First-principles data

IrPSe [P213, cubic] by LDA → bulk modulus K 203 GPa